Calculated properties

Compound	Symmetry	Case	Theory	Remark	Result
HfO₂(1̄11) (monoclinic, hydroxylated, terminal OH 2.3/nm², bridging OH 2.3/nm²)	-	gain peak (mostly the scissor of CH2 bonded to C and Si) in the infrared difference spectrum (after less before, reacting groups only, field normal to the surface, 20 cm-1 line width) of the step O-H* + Si(nPr)Cl3 → O-Si(nPr)Cl2* + HCl, cell area 1.3 nm²	r2SCAN+rVV10	not checked against measurements; the product may have lower forms	infrared intensity gained (per cell, as that of one line of the same height) 1.6 km/mol
V2AlC	P63/mmc	N migration by the interstitial mechanism, in the fastest direction, within the (001) plane	RPBE + harmonic transition-state theory on rescaled r2SCAN geometries and vibrations	not checked against measurements; one saddle of the network is mostly a move of host atoms, with an assumed prefactor; most of the impurity would be trapped at vacancies, so a measured diffusivity would be lower	log10 of the diffusivity in m²/s (100 °C) -31.0; log10 of the diffusivity in m²/s (400 °C) -19.8; log10 of the diffusivity in m²/s (800 °C) -14.6; activation energy of diffusion (Arrhenius slope at 400 °C) 1.86 eV; log10 of the diffusion prefactor D0 in m²/s (400 °C) -5.9